DFT-r2SCAN run on wurtzite Al0.67Sc0.33N containing 4.17 at.% yttrium relative to total cations, stress-free, Al30Sc16Y2N48 SQS supercell, one configuration finished: piezoelectrically stiffened longitudinal sound velocity along the c axis = 8.51 km/s
DFT-r2SCAN run on tungsten nitride (WN) [#221], one H atom captured by the W monovacancy (remark: not checked against measurements) finished: log10 of the vacancy concentration per host atom required to trap 50% of the H at 100 °C = -11.9, log10 of the vacancy concentration per host atom required to trap 50% of the H at 400 °C = -7.3, log10 of the vacancy concentration per host atom required to trap 50% of the H at 800 °C = -5.1
rev-vdW-DF2 run on gaseous Co(C12H20P)(acac) (C12H20P has SMILES CC(C)(C)c1ccc(C(C)(C)C)[p-]1), from the crystal with space group P-1, 2 formula units per primitive cell finished: permanent dipole moment = 2.93 D, mean distance between bonded cobalt and oxygen atoms = 1.860 Å, mean distance between bonded cobalt and phosphorus atoms = 2.334 Å, mean distance between bonded cobalt and carbon atoms = 2.083 Å
r2SCAN ΔSCF run on amorphous Ga-Zn-O with Ga:Zn = 1:5, Zn atom (with a share of the trapped electrons; neighbours O at 1.97, 1.97 and 2.01 Å; nearest metal Zn at 2.51 Å; 5.08 Å from the defect) at an O vacancy holding one H (charge -1; as H on metal; the missing O was bonded to 4 Zn; nearest metals Zn at 1.8 Å, Zn at 1.8 Å, Zn at 2.2 Å, Zn at 2.7 Å and Zn at 3.3 Å) (remark: not checked against measurements; a learned potential made the glass; metals trap two of the electrons, and in HSE06 such forms are almost never as stable as charge +1; without the cell's charged background, about 0.2 eV higher per unit of positive charge) finished: Zn 2p BE shift vs. mean Zn BE of the defect-free film = -0.49 eV
DFT-r2SCAN run on titanium nitride (TiN) [#225], decohesion between adjacent (110) planes, cleavage across an interplanar gap of 1.50 Å, exposing Ti and N atoms on each side finished: number of broken bonds per unit area = 31.6 per nm², longitudinal elastic constant normal to the plane = 564 GPa
DD-r2SCAN run on rutile SnO2, oxygen–tin divacancy (V_O–V_Sn), charge-state-specific ground-state geometry (remark: not checked against measurements) finished: lowest principal value of the elastic dipole tensor for q = -2, EF = E_VBM (positive = expansive) = 3.2 eV, intermediate principal component of the defect elastic dipole in charge state -2, Fermi energy at the valence-band maximum, positive for a defect that expands the host = 5.3 eV, highest elastic dipole principal value for the defect with charge -2, Fermi level at the top of the valence band (expansion positive) = 16.7 eV
ωB97M-V//ωB97X-D3(BJ) run on electron-induced dipolar dissociation of gaseous NbCl2 into Cl⁻ and NbCl⁺ (remark: not checked against measurements) finished: 0 K thermochemical limit for the reaction = 8.59 eV
PBE0-D3(BJ)//ωB97X-D3(BJ) run on gas-phase dissociative electron attachment e⁻ + GeMe2Et → GeMeEt⁻ + CH3 (remark: not checked against measurements) finished: 0 K thermochemical limit for the reaction = 1.50 eV
transition-state theory on r2SCAN+rVV10 run on hydroxylated monoclinic ZrO2(-111) facet bearing 4.5 bridging OH groups per square nanometer, reaction O-[C3H9Si]* + MoCl5 → O-MoCl4* + [C3H9Si]Cl at a full inhibitor layer of (dimethylamino)trimethylsilane (bound by SiMe3(NMe2) + H* → SiC3H9* + C2H7N; 3.0 per nm²), supercell area 1.33 nm², p_gas = 10 Pa (remark: not checked against measurements; a higher saddle may lie on the way; a surface atom is drawn up, over an unknown barrier; an unconfirmed saddle; other bonds change too; with estimated vibrations) finished: log10 of the net turnover frequency in s⁻¹ at 250 °C, neglecting competing reactions = -3.6, log10 of the net turnover frequency in s⁻¹ at 400 °C, neglecting competing reactions = -2.9, log10 of the net turnover frequency in s⁻¹ at 550 °C, neglecting competing reactions = -2.5
rev-vdW-DF2 run on SiHF* → SiH* + F* step on ruthenium/silicon-terminated CsCl-type RuSi(110) (remark: not checked against measurements) finished: energy change of the surface reaction, each species adsorbed on its own = 0.76 eV
r2SCAN on HSE06 geometries run on HfZrO4 [Pc], Ti on Hf's site, polar orthorhombic phase, Hf and Zr in alternate (001) planes, charge -1, spin 1/2, about C1 symmetry, nucleus: O with 2 Zr at 2.11 to 2.22 Å, 1 Ti at 2.14 Å and 1 Hf at 2.23 Å, 2.14 Å from the atom with the most spin (remark: in a test radical the isotropic part was over 25% off the all-electron value) finished: ¹⁷O isotropic hyperfine coupling constant = 1.62 MHz, axial component of the ¹⁷O hyperfine tensor, (A∥ − A_iso)/2 = -1.25 MHz
r2SCAN+rVV10 run on short-circuited Pt(001)/PbTiO3(001)/Pt(001) capacitor with a tetragonal P4mm film, 17 cation planes thick, ending in TiO2, fcc Pt strained to fit the film, abrupt single-domain model, with Zr in place of all the outermost cations at its top interface, polarized toward the top interface, planes counted from the interface that the polarization points away from (remark: not checked against measurements) finished: layer-projected DOS at the Fermi energy, cation layer 1 = 0.036 per eV per cation, layer-projected DOS at the Fermi energy, cation layer 2 = 0.0029 per eV per cation, layer-projected DOS at the Fermi energy, cation layer 3 = 0.00060 per eV per cation, layer-projected DOS at the Fermi energy, cation layer 4 = 5.4e-05 per eV per cation, layer-projected DOS at the Fermi energy, cation layer 5 = 1.5e-05 per eV per cation, layer-projected DOS at the Fermi energy, cation layer 6 = 3.4e-06 per eV per cation
LDA on r2SCAN+rVV10 geometries run on a vacancy of O at the 180° domain wall on (100) in polar orthorhombic (Pca21) HfO2, with the tetragonal pattern reversed and the polar layers in register, charge 0, defect at (0.25, 0.75, 0.25) of the non-polar parent's cell, 3-fold O site, one defect per 51 Å² of wall, wall moving with oxygen crossing the cation plane (remark: not checked against measurements) finished: ΔE‡ for motion of the undefected domain wall, same area of wall = 0.124 eV
r2SCAN ΔSCF run on amorphous phase of In-Ga-Zn-O with 3:1:2 cation stoichiometry, O atom (of those within 4 Å) whose 1s level changes most at an O vacancy (charge +2) (remark: not checked against measurements; a learned potential made the glass; without the cell's charged background, about 0.2 eV higher per unit of positive charge; some sites include a lasting rearrangement of the glass) finished: O 1s BE shift vs. the defect-free film's O mean (average of the 3 sites with 1 In, 1 Ga, and 1 Zn nearest neighbors) = 0.35 eV
B2GP-PLYP-D3(BJ)//ωB97X-D3(BJ) run on the gas-phase dissociative electron attachment e⁻ + SiFClBrI → SiFClI + Br⁻ (remark: not checked against measurements) finished: 0 K thermochemical limit for the reaction = 0.62 eV
rev-vdW-DF2 run on Al(CH3CH(CH2)CH3) adsorbed on Al-terminated RuAl(100) finished: net Bader charge of the adsorbate = -0.57 e, Δφ on adsorption at 1.07 nm² per adsorbate = 0.22 eV, maximum harmonic vibrational wavenumber of the adsorbate = 2995 1/cm